Calculations on CoPtNiSi6 (space group P3m1) with r2SCAN yield a density of states within about 0.4 eV of the Fermi level of 0.163 states/eV per atom.
Calculations on a Ni dopant on a Cu site in Ag1 Co2 Cu1 (space group I4/mmm) (1/9 substitution) with r2SCAN yield a density of states within about 0.4 eV of the Fermi level of 0.623 states/eV per atom, a spin polarisation near the Fermi level of -57.93 %, a net spin moment of the cell of 33.86 μB and a largest spin moment on one atom of 1.958 μB.
With AM05, we obtain for a Br dopant on a S site (next to 3 Ba and 3 Y) in Ba1 S3 Y2 (space group P-3m1) (with 8.33% bromine) a density of states within about 0.4 eV of the Fermi level of 0.401 states/eV per atom.
Calculations on a P dopant on a C site in rock-salt NbC (space group Fm-3m) (1/16 substitution) with PBEsol yield a density of states within about 0.4 eV of the Fermi level of 0.346 states/eV per atom.
With WC, we obtain for Ni3 Zn2 Zr1 (space group P-3m1) a density of states within about 0.4 eV of the Fermi level of 0.642 states/eV per atom.
Calculations on a F dopant on an O site (next to 3 Ir) in Ir3 Mo1 O8 (space group R-3) (1/16 substitution) with PBEsol yield a density of states within about 0.4 eV of the Fermi level of 0.397 states/eV per atom.
Calculations on an In dopant on an Ag site in Ag1 Ba2 Ge3 Zn4 (space group P-4m2) (1/4 substitution) with HSE06 yield a density of states within about 0.4 eV of the Fermi level of 0.246 states/eV per atom.
With r2SCAN, we obtain for a neutral Cu-on-Ti antisite defect in Al4 Co1 Cu1 Ti2 (space group R-3m) (supercell of 32 atoms) a density of states within about 0.4 eV of the Fermi level of 0.625 states/eV per atom.
With HISS+SOC, we obtain for In substituting for Al in HfTi2Al4 (space group I4/mmm) (1 in 16) a density of states within about 0.4 eV of the Fermi level of 0.449 states/eV per atom.
Calculations on a Zn dopant on a Pd site (site 1 of 4) in Bi1 Ca2 Pd9 (space group P4/mmm) (1/18 substitution) with HSE06 yield a density of states within about 0.4 eV of the Fermi level of 0.317 states/eV per atom.
With r2SCAN, we obtain for O2 Rb1 Yb1 (space group R-3m) a density of states within about 0.4 eV of the Fermi level of 2.184 states/eV per atom.
Calculations on Cl substituting for N in Sc4NS (space group C2/m) (1 in 6) with vdW-DF2 yield a density of states within about 0.4 eV of the Fermi level of 0.782 states/eV per atom.
Calculations on Au substituting for V in VIr3 (space group Pm-3m) (1 in 8) with HSE06 yield a density of states within about 0.4 eV of the Fermi level of 0.453 states/eV per atom.
With LDA, we obtain for a neutral Ni-on-Ti antisite in Ti2Ni3Cu3 (space group R32) (32-atom cell) a density of states within about 0.4 eV of the Fermi level of 0.596 states/eV per atom.
Calculations on Si substituting for Al in Pt2CuAl (space group P4/mmm) (1 in 8) with r2SCAN yield a density of states within about 0.4 eV of the Fermi level of 0.206 states/eV per atom.
With AM05, we obtain for a Ge dopant on an Al site in Al2 In1 (space group P-3m1) (1/18 substitution) a density of states within about 0.4 eV of the Fermi level of 0.413 states/eV per atom.